Computed values

## bare Mo(110), reaction C5H15N2Si* → CH3* + C4H12N2Si* at a full inhibitor layer of tris(dimethylamino)(methyl)silane (bound by SiMe(NMe2)3 → SiC5H15N2* + C2H6N*; 1.3 per nm²), 1.54 nm² cell
optB88-vdW//r2SCAN+rVV10 results
remark: r2SCAN+rVV10 missed its lab check on layers' densities and losses; the products may lie far above their lowest places
reaction energy ΔE, products in the adsorbed state: 0.41 eV

## bare Cu(111) surface, reaction TiBr4 → TiBr3* + Br* at a full inhibitor layer of butanethiol (bound by BuSH → C4H9S* + ½ H2; 6.1 per nm²), cell footprint 1.48 nm²
optB88-vdW//r2SCAN+rVV10 results
remark: not checked against measurements; a product has no bond to the surface, and might desorb; includes a rearrangement of the surface; the inhibitors move aside, over an unknown barrier
reaction energy from the separated reactants to the adsorbed products: -0.70 eV

## TiN(111) covered by a complete O layer continuing the N sublattice, with H on one third of the O atoms, reaction O-H* + Ru(PhEt)(Et-chd) → O-Ru(PhEt)(Et-chd·H)* (Ru(PhEt)(Et-chd) = (1-ethyl-1,4-cyclohexadiene)(ethylbenzene)ruthenium), cell footprint 0.93 nm²
r2SCAN+rVV10 results
remark: not checked against measurements
reaction energy from the separated reactants to the adsorbed products: -0.59 eV

## amorphous HfO2 with 6.7 OH/nm², reaction [C4H9S]* + ZrCp(NMe2)3 → NMe2* + [C4H9S]Zr(C5H5)(NMe2)2 (ZrCp(NMe2)3 = (cyclopentadienyl)tris(dimethylamido)zirconium) at a full inhibitor layer of butanethiol (bound by BuSH + OH* → C4H9S* + H2O; 3.3 per nm²), less one molecule per cell,, cell footprint 1.19 nm²
optB88-vdW//r2SCAN+rVV10 results
remark: not checked against measurements; in the adsorbed product the ligand only bridges to the surface; one patch of a glass that a learned potential made
reaction energy from the separated reactants to the adsorbed products: -0.62 eV

## amorphous SiO2 with 4.1 OH/nm², reaction O-[C3H9Si]* + Mn(iPr-amd)2 → O-Mn(iPr-amd)* + [C3H9Si]iPr-amd (Mn(iPr-amd)2 = bis(N,N'-diisopropylacetamidinato)manganese) at a full inhibitor layer of (dimethylamino)trimethylsilane (bound by SiMe3(NMe2) + H* → SiC3H9* + C2H7N; 2.8 per nm²), less one molecule per cell,, cell footprint 1.45 nm²
rev-vdW-DF2//r2SCAN+rVV10 results
remark: not checked against measurements; one patch of a glass that a learned potential made; the slab has a lower form
reaction energy from the separated reactants to the adsorbed products: 0.69 eV
overall reaction energy, separated reactants to separated products: 0.71 eV

## bare cubic-phase TaN(100) with a distortion, reaction C4H10O3P* + H2O → BuPO3H2 + OH* at a full inhibitor layer of butylphosphonic acid (bound by BuPO3H2 → PC4H10O3* + ½ H2; 5.2 per nm²), cell footprint 1.54 nm²
rev-vdW-DF2//r2SCAN+rVV10 results
remark: r2SCAN+rVV10 missed its lab check on layers' densities and losses; a structure isn't fully relaxed; its electronic state is in doubt; other bonds change too; the ideal slab's distortion is peculiar to this cell; the reference surface relaxed to a lower form
overall reaction energy, separated reactants to separated products: 2.45 eV
product desorption energy: 2.32 eV

## W(110), with half a layer of O in threefold hollows (2×1), reaction [C6H6N]* + MoO2Cl2 → Cl* + [C6H6N]MoO2Cl at a full inhibitor layer of aniline (bound by aniline → C6H6N* + ½ H2; 3.5 per nm²), 1.70 nm² cell
rev-vdW-DF2//r2SCAN+rVV10 results
remark: not checked against measurements
reaction energy from the separated reactants to the adsorbed products: 0.22 eV
overall reaction energy, separated reactants to separated products: 0.64 eV

## bare Ru(0001) surface, reaction C8H18O3P* + H2O → OctPO3H2 + OH* at a full inhibitor layer of octylphosphonic acid (bound by OctPO3H2 → PC8H18O3* + ½ H2; 5.7 per nm²), cell footprint 1.57 nm²
optB88-vdW//r2SCAN+rVV10 results
remark: r2SCAN+rVV10 missed its lab check on layers' densities and losses; other bonds change too; the gaseous product is hardly bound there
reaction energy from the separated reactants to the adsorbed products: 2.27 eV

## amorphous Si3N4 with 4.3 NH2 and 4.3 NH per nm², reaction [C6H5O]* + MoCl5 → Cl* + [C6H5O]MoCl4 at a full inhibitor layer of phenol (bound by phenol → C6H5O* + H*; 1.7 per nm²), less one molecule per cell,, 1.16 nm² cell
r2SCAN+rVV10 results
remark: not checked against measurements; its edge-sharing tetrahedra may be unusually reactive; one patch of a glass that a learned potential made; the slab has a lower form
reaction energy from the separated reactants to the adsorbed products: -0.94 eV
overall reaction energy, separated reactants to separated products: -0.04 eV

## bare Pt(111) surface, reaction C4H9S* + H2 → BuSH + H* at a full inhibitor layer of butanethiol (bound by BuSH → C4H9S* + ½ H2; 5.4 per nm²), cell footprint 1.67 nm²
optB88-vdW//r2SCAN+rVV10 results
remark: r2SCAN+rVV10 missed its lab check on layers' densities and losses; the reference surface relaxed to a lower form
reaction energy from the separated reactants to the adsorbed products: 0.57 eV
overall reaction energy, separated reactants to separated products: 1.22 eV
product desorption energy: 0.64 eV